{"formula": "TaNb", "sg": "Cmmm", "xc": "r2SCAN", "modulus of rigidity (G) [GPa]": 49, "Young's modulus (Y) [GPa]": 136}
{"formula": "ThCu₂As₂", "sg": "Pnma", "xc": "r2SCAN", "modulus of rigidity (G) [GPa]": 51, "Young's modulus (Y) [GPa]": 132}
{"formula": "YZrGa3", "sg": "Cmcm", "xc": "r2SCAN", "modulus of rigidity (G) [GPa]": 69, "Young's modulus (Y) [GPa]": 166}
{"formula": "NaSrSnNbO₆", "sg": "P2₁", "xc": "r2SCAN+rVV10", "modulus of rigidity (G) [GPa]": 87, "Young's modulus (Y) [GPa]": 220}